| Compound | Space group | System | Theory | Remark | Longitudinal speed of sound in a polycrystal [km/s] | Transverse speed of sound in a polycrystal [km/s] | Elastic Debye temperature [K] | measured |
|---|---|---|---|---|---|---|---|---|
| Heusler TiRu2Ga | Fm-3m | - | SevenNet-0 (machine-learned potential) | - | 5.436 | 2.443 | 338.3 | - |
| ZnNbF6 | Fm-3m | - | PBEsol | - | 6.077 | 2.923 | 390.0 | - |
| SrAu4Sn | F-43m | - | PET-OMAD-S (machine-learned potential) | - | 3.088 | 1.314 | 160.8 | - |
| MnNi5Ag6 | Immm | on the lattice of MnNi5Zn6 | PBEsol | - | 5.752 | 2.209 | 328.2 | - |
| strontium hexaboride | Pm-3m | - | PBEsol | - | 9.284 | 5.658 | 853.0 | Debye temperature = 889 K |
| RbKNaAgF6 | F-43m | - | SevenNet-0 (machine-learned potential) | - | 3.688 | 1.980 | 257.5 | - |
| Zr12In2BiAs | Fm-3 | - | PET-MAD-S 1.6 (machine-learned potential) | - | 4.632 | 2.613 | 307.9 | - |
| Y2CoCu | P4/mmm | - | PBEsol | not the ground state | 4.481 | 2.350 | 293.2 | - |
| CuCo3Al2 | P4/mmm | - | r2SCAN | doubtful: it relaxed to a cell whose proportions differ from the given one's by over 8% | 6.435 | 3.689 | 537.9 | - |
| tetramanganese nitride | Pm-3m | - | r2SCAN | doubtful | 5.526 | 2.950 | 420.4 | - |
| Cr3Co | Pm-3n | - | PET-OMat-S (machine-learned potential) | - | 6.763 | 3.640 | 540.1 | - |
| double perovskite Ba2MnMoO6 | Fm-3m | - | PET-OMat-S (machine-learned potential) | - | 5.696 | 3.150 | 431.1 | - |
| MgNbFe2 | Fm-3m | - | PBEsol | doubtful: the cell is unstable against strain in DFT | 6.369 | 3.489 | 489.9 | - |
| LaHg2Cd | Fm-3m | on the lattice of LaHg2Tl | PET-MAD-S 1.6 (machine-learned potential) | - | 2.491 | 1.147 | 129.7 | - |
| τ-manganese aluminum | - | - | PBEsol | - | 7.045 | 4.084 | 577.4 | - |
| CoNi3Se4 | P-43m | - | LDA | - | 3.487 | 1.822 | 236.4 | - |